{"compound": "monoclinic HfO2", "space_group": "P21/c", "system": "interstitial Ni, charge +1, spin 1/2, about Ci symmetry, nucleus: Ni with 4 O at 1.98 to 1.99 Å and 2 Hf at 2.47 to 2.48 Å, part of the defect and with the most spin", "method": "HSE", "remark": "transition-metal guests' couplings missed their lab check; much of the isotropic part may be the PAW potential's error; the orbital term is left out, and may be large", "⁶¹Ni principal hyperfine coupling constant of smallest magnitude [MHz]": 36.5, "nickel-61 hyperfine interaction tensor eigenvalue of second-largest magnitude [MHz]": 48.2, "largest-magnitude principal value of the ⁶¹Ni hyperfine tensor [MHz]": 299, "core-polarisation contribution to a_iso(⁶¹Ni) [MHz]": 84.1}
{"compound": "α-GaN", "system": "Ni_{i}, charge +2, spin 1, about C3v symmetry, nucleus: Ni with 6 N at 2.08 to 2.33 Å and 6 Ga at 2.29 to 2.63 Å, part of the defect and with the most spin", "method": "HSE", "remark": "transition-metal guests' couplings missed their lab check; much of the isotropic part may be the PAW potential's error; the orbital term is left out, and may be large", "⁶¹Ni principal hyperfine coupling constant of smallest magnitude [MHz]": 60.6, "nickel-61 hyperfine interaction tensor eigenvalue of second-largest magnitude [MHz]": 60.6, "largest-magnitude principal value of the ⁶¹Ni hyperfine tensor [MHz]": 71.8, "core-polarisation contribution to a_iso(⁶¹Ni) [MHz]": 73.4}